MgZnIn (P63/mmc)
functional: r²SCAN
plasma frequency: 7.20 eV
rms Fermi velocity: 11.1 ×10⁵ m/s
resistivity times mean free path: 11.1 ×10⁻¹⁶ Ω m²
lowest plasma frequency: 5.65 eV
highest plasma frequency: 7.86 eV
resistivity times mean free path along best axis: 9.75 ×10⁻¹⁶ Ω m²

Sr2Ca2Zn3Si5 (P-6m2, No. 187)
functional: r²SCAN
plasma frequency: 3.32 eV
rms Fermi velocity: 6.82 ×10⁵ m/s
resistivity times mean free path: 33.2 ×10⁻¹⁶ Ω m²
lowest plasma frequency: 0.21 eV
highest plasma frequency: 4.06 eV
resistivity times mean free path along best axis: 22.2 ×10⁻¹⁶ Ω m²